PET-OMat-S (machine-learned potential) run on AlLa₂O₆Sc (space group R3̄) finished: isotropic shear modulus μ (Hill approximation) = 82.82 GPa, VRH Young's modulus = 213.0 GPa, C11 = 294.1 GPa, C12 = 123.2 GPa, C13 = 94.52 GPa, C33 = 282.0 GPa
PET-OMat-S (machine-learned potential) run on NaCuS (space group P63/mmc) finished: isotropic shear modulus μ (Hill approximation) = 23.88 GPa, VRH Young's modulus = 61.25 GPa, C11 = 133.6 GPa, C12 = 63.48 GPa, C13 = 18.72 GPa, C33 = 42.35 GPa
PET-OMat-S (machine-learned potential) run on CuGaSrZn (space group R3m) finished: isotropic shear modulus μ (Hill approximation) = 21.06 GPa, VRH Young's modulus = 54.12 GPa, C11 = 95.39 GPa, C12 = 36.76 GPa, C13 = 15.56 GPa, C33 = 64.10 GPa
DFT (PBEsol) run on KO₃Ru (space group P2₁/m) (remark: doubtful) finished: isotropic shear modulus μ (Hill approximation) = 28.69 GPa, VRH Young's modulus = 75.05 GPa, VRH Poisson's ratio = 0.308, polycrystalline longitudinal sound velocity = 4.815 km/s, polycrystalline shear wave velocity = 2.537 km/s, Debye temperature from elastic wave velocities = 350.2 K
PET-OMat-S (machine-learned potential) run on As₂BiNa₃Sr₃Zn₃ (space group Imm2) finished: isotropic shear modulus μ (Hill approximation) = 15.72 GPa, VRH Young's modulus = 40.05 GPa, highest Γ-point phonon frequency of the simulation cell = 174.6 1/cm, mixing energy relative to NaSrZnBi and NaSrZnAs in the F4̄3m structure = -3.531 meV/atom, VRH Poisson's ratio = 0.274, polycrystalline longitudinal sound velocity = 3.348 km/s
SevenNet-0+D3(BJ) (machine-learned potential) run on AlIn₃O₁₂Sc₄ (space group P1̄) finished: isotropic shear modulus μ (Hill approximation) = 67.99 GPa, VRH Young's modulus = 178.5 GPa, highest Γ-point phonon frequency of the simulation cell = 664.0 1/cm, VRH Poisson's ratio = 0.313, polycrystalline longitudinal sound velocity = 6.790 km/s, polycrystalline shear wave velocity = 3.544 km/s
PET-OMat-S (machine-learned potential) run on Ag₂S₃Si (space group Cmc2₁) finished: isotropic shear modulus μ (Hill approximation) = 15.55 GPa, VRH Young's modulus = 42.46 GPa, VRH Poisson's ratio = 0.365, polycrystalline longitudinal sound velocity = 4.123 km/s, polycrystalline shear wave velocity = 1.899 km/s, Debye temperature from elastic wave velocities = 227.9 K
SevenNet-0+D3(BJ) (machine-learned potential) run on KScTe₂ (space group R3̄m) finished: isotropic shear modulus μ (Hill approximation) = 13.92 GPa, VRH Young's modulus = 36.72 GPa, C11 = 53.12 GPa, C12 = 21.31 GPa, C13 = 26.48 GPa, C33 = 49.36 GPa